compound	space group	functional	remark	effective mass of electrons [m0]
Mg4BiAsN6	Cm	r²SCAN	-	0.29
Li2MgSiTe4	I-42m	r²SCAN	-	0.39
As4CaK2Rb2Sr3	Fmm2	r2SCAN+D3(BJ)	-	0.26
K2O6TeTi	Fm-3m	r2SCAN+D3(BJ)	-	0.44
Pb3HgS2Se2	R3m	TASK	-	0.31
BaO6Sr5	P-62m	LDA	-	0.67
C3Ca3Se	P-6m2	GLLB-SC	doubtful	1.25
Sr3STe2	I4/mmm	r²SCAN	doubtful	0.37
Cs2PdTe2	Immm	mBEEF	-	0.67
Al2Ga2N3P	Cm	HISS	-	0.27
Ti2HgBr4	C2/m	r²SCAN	doubtful: the gap is so narrow that the bands may be inverted	1.60
SSe3Si2	P21	r2SCAN+D3(BJ)	-	0.63
AgN2Te	P-1	rVV10	-	0.81
Ga2InS2Se	Cm	rev-vdW-DF2	-	0.27
Ca2S3Sn	P-3m1	MS1	-	0.38
O6SrV2	C2/m	LDA	doubtful	5.06